First-principles data

Formula	Space group	System	Theory	Remark	Voronoi spin population of the atom [electrons]
HfO2	Pca21	Ti on Hf's site next to a vacancy of O, charge -2, spin 1, on the O site with 4 Hf at a mean 2.18 Å, about C1 symmetry, nucleus: Hf with 7 O at 2.05 to 2.23 Å, 3.5 Å from the atom with the most spin	PBEsol on HSE06 geometries	the electron may be partly the host's own	0.009
3C-SiC	No. 216	pair made of a nitrogen-for-carbon substitution and a missing silicon atom, 3C polytype, charge -1, spin 1, about C3v symmetry, nucleus: Si with 4 C at 1.87 to 1.89 Å, 4.64 Å from the atom with the most spin, mean of 3 alike	r²SCAN on HSE06 geometries	-	0.004